Computed values

Formula  Symmetry  Method  Result
rhombohedral NiCr3O6  #146  r²SCAN+U  avg. spin mag. moment per Ni (own + induced) 2 Bohr magnetons
monoclinic Na2Sc2ThTe6  #12  r²SCAN+rVV10  energy separation between the two highest valence bands 0.00 eV
orthorhombic Ag2HgSnS4  #31  r²SCAN+rVV10  electron effective mass m* 0.10 m₀
tetragonal TaV5Pt2  #115  r²SCAN  interband ε2 at 0.5 eV 117; interband ε2 at 0.75 eV 69; interband ε2 at 1 eV 52; interband ε2 at 1.25 eV 49; interband ε2 at 1.5 eV 47; interband ε2 at 2 eV 37
orthorhombic Ti3CSe  #63  r²SCAN  NN Ti–C separation 2.09 Å; NN Ti–Se separation 2.56 Å
monoclinic NaBeInCl4  #11  r²SCAN+rVV10  E_hull 10 meV atom⁻¹; cohesive energy Ec 3.48 eV per atom; ρ 2.88 g cm⁻³
cubic HfTiRuIr  #216  r²SCAN  perceptual lightness L* 75; CIE a* 0.00; color parameter b* -1; CIELAB chroma C* 1
Rb2NaLaBr6  P21/c  r²SCAN+rVV10 shifted to the HSE06 gap  threshold energy for direct absorption of 1 per micrometer 5.89 eV; computed absorption onset relative to the band gap 0.05 eV; threshold energy for direct absorption of 10 per micrometer 5.94 eV; linear absorption coefficient (direct transitions, 589 nm) 0.00 per μm; maximum theoretical PV efficiency for a 0.5-micrometer-thick absorber (direct absorption only) 0.0 %